Calculated properties

1. Rh (Fm3̄m, No. 225), freestanding (110) thin film (t = 1.21 nm), 9 ML thick: PBEsol on rescaled r2SCAN geometries (remark: functionals differ widely on its moments) density of states at the Fermi level 1.56 states/(eV atom)
2. ZrSi₂ (Cmcm, No. 63), random vacancies on the Si sublattice, 5.9 defects per 100 lattice sites, i.e. 9% of the Si sublattice: r2SCAN on PBEsol geometries density of states at the Fermi level 0.28 states/(eV atom)